First-principles data

With r2SCAN+rVV10, we obtain for the band of the O-H stretch of hydrogen-bonded OH bonded to Si (the higher in wavenumber of 2 such; one mode per cell) at the reacting site after the step O-H* + SiMe3(NEt2) → O-SiMe2(NEt2)* + CH4 on (101)-oriented alpha-cristobalite SiO2 with 4.9 Q3 Si-OH surface sites per nm² (lateral cell size 1.6 nm²) (remark: such values missed their lab check in r2SCAN+rVV10; the product may have lower forms) a harmonic wavenumber of 3560 cm-1 and an ω_harm (D in place of H) of 2595 cm-1.